Simulation summary

Formula	Symmetry	Theory	Result	measured
SrCu9Si2	I41/amd	r²SCAN	D<sub>calc</sub> 7.24 g/cm3; energy above the lowest-energy combination of other phases 32 meV atom⁻¹; cohesive energy 3.98 eV per atom; DOS at E<sub>F</sub> 0.39 per eV per atom	-
NbZr<sub>3</sub>C<sub>4</sub>	R-3m	r2SCAN, quasi-harmonic to first order	mean linear thermal expansion coefficient at 300 K from r2SCAN 6.2 ppm/K; linear thermal expansivity α averaged from 300 K to 1000 K using the r2SCAN meta-GGA 7.3 ppm/K; mode-averaged Grüneisen parameter at 300 K calculated with the r²SCAN functional 1.83; constant-volume thermal pressure coefficient at 300 K from the r2SCAN functional 4.58 MPa/K	-
Al<sub>16</sub>YBa<sub>7</sub>O<sub>32</sub>	P1	r2SCAN0	D<sub>calc</sub> 4.09 g/cm3; energy above the lowest-energy combination of other phases 48 meV atom⁻¹	-
AlNaSe<sub>2</sub>	I4/mcm	r2SCAN+rVV10	B<sub>0</sub> 35 GPa	-
Ga<sub>5</sub>Sc<sub>3</sub>	Pnma	r2SCAN+rVV10	V/N 17.8 Å^3/atom	-
BaIn2Sb4	Pnma	r2SCAN+rVV10	calculated direct gap E<sub>g</sub>^dir 0.49 eV	band gap = 0.1 eV (approximate)
Zr<sub>3</sub>S<sub>4</sub>	C2/m	r²SCAN	D<sub>calc</sub> 4.79 g/cm3; energy above the lowest-energy combination of other phases 45 meV atom⁻¹; cohesive energy 5.95 eV per atom; DOS at E<sub>F</sub> 0.45 per eV per atom	-
Sc2Ti2N3	C2/m	r²SCAN	E<sub>f</sub> -1.83 eV per atom	-